With DFT-PBEsol, we obtain for NaBiZr$_2$O$_6$ (space group P4mm, No. 99) an electron effective mass of 0.86 electron masses.
Calculations on Nb2C (space group P-3m1) (+0.8% biaxial strain in the (0001) plane) with MACE-MPA-0 (machine-learned potential) (remark: without LO-TO splitting) yield a highest zone-center phonon of 538 cm⁻¹.
Calculations on AgPb3 (space group I4/mmm) (-1.5% biaxial strain in the (100) plane) with EAM (force field) yield an energy relative to the unstrained cell of 0.908 meV/atom and a mean in-plane stress, positive in tension of -0.392 GPa.
With DFT-PBEsol, we obtain for Mn3Sn (space group P63/mmc) (-0.8% biaxial strain in the (0001) plane) a magnetic moment of 1.24 μB per atom.